Computed values

Calculations on TiO2-B (+2.4% biaxial strain in the (010) plane, other dimensions held) with GFN1-xTB (tight binding) yield a directional harmonic mean hole mass ⟨1/mh*⟩⁻¹ of 2.901 m_e, a strain-induced change in total energy of 11.22 meV per atom and an average in-plane normal stress (+ tensile, − compressive) of 6.613 GPa. When unstrained TiO2 (anatase, I41/amd) is measured, the hole mass is 0.8 m_e.
Calculations on magnesium zinc sulfide (MgZn4S5) (space group I-4) with PBEsol yield a directional harmonic mean hole mass ⟨1/mh*⟩⁻¹ of 0.410 m_e.
Calculations on NaCl-type RbH with r2SCAN yield a directional harmonic mean hole mass ⟨1/mh*⟩⁻¹ of 0.992 m_e.
Calculations on lithium titanium phosphide (Li5TiP3) (space group C2/c) with LDA yield a directional harmonic mean hole mass ⟨1/mh*⟩⁻¹ of 0.949 m_e.
Calculations on beta-Sn3N4 (space group P6_3/m) with PBE (remark: doubtful: the gap is so narrow that the bands may be inverted) yield a directional harmonic mean hole mass ⟨1/mh*⟩⁻¹ of 3.193 m_e.
Calculations on gallium selenide (GaSe) (space group C2/m) with PBEsol+D3(BJ) yield a directional harmonic mean hole mass ⟨1/mh*⟩⁻¹ of 0.299 m_e. Measurements on GaSe (phase not stated) find a hole mass of 0.5 m_e (density-of-states, approximate value, p-type, Hall constant).
Calculations on cadmium indium aluminum oxide (CdInAlO4) (space group R3m) (-1.6% biaxial strain in the (11-20) plane) with revPBE+D3 (remark: doubtful) yield a directional harmonic mean hole mass ⟨1/mh*⟩⁻¹ of 2.731 m_e.
With PW91, we obtain for HfSnTe2Se2 (space group C2) (+1.5% uniaxial strain along [100]) (remark: doubtful) a directional harmonic mean hole mass ⟨1/mh*⟩⁻¹ of 0.909 m_e.
Calculations on cesium rhodium copper carbide (Cs4RhCuC4) (space group P-3m1) with PBE (remark: doubtful) yield a directional harmonic mean hole mass ⟨1/mh*⟩⁻¹ of 0.785 m_e.
With revPBE, we obtain for scandium indium nitride (Sc2InN3) (space group P-3m1) a directional harmonic mean hole mass ⟨1/mh*⟩⁻¹ of 0.425 m_e.
Calculations on Sn2GeSiO8 (space group P2/m) (+2.25% biaxial strain in the (001) plane, other dimensions held) with PBE yield a directional harmonic mean hole mass ⟨1/mh*⟩⁻¹ of 1.684 m_e and an average in-plane normal stress (+ tensile, − compressive) of 10.02 GPa.
With SCAN, we obtain for cadmium mercury zinc telluride (Cd3HgZn2Te6) (space group P3m1) (at 1.5 GPa) a directional harmonic mean hole mass ⟨1/mh*⟩⁻¹ of 0.152 m_e.
With mBJ, we obtain for rubidium lithium tantalum oxide (RbLiTa2O6) (space group R3) (on the lattice of KLiTa2O6) a directional harmonic mean hole mass ⟨1/mh*⟩⁻¹ of 1.880 m_e.
Calculations on lead titanium tin oxide (Pb2TiSnO6) (space group I4mm) with r2SCAN yield a directional harmonic mean hole mass ⟨1/mh*⟩⁻¹ of 0.650 m_e.
Calculations on scandium indium nitride (ScInN2) (space group R-3m) with PBE yield a directional harmonic mean hole mass ⟨1/mh*⟩⁻¹ of 0.420 m_e, a shear modulus (VRH average) of 100.4 GPa, a Hill-averaged Young's modulus of 253.8 GPa, a C11 of 355.8 GPa and a C12 of 103.6 GPa.
With PBE, we obtain for NbNO (space group I4_1md) (at 4 GPa) a directional harmonic mean hole mass ⟨1/mh*⟩⁻¹ of 0.484 m_e.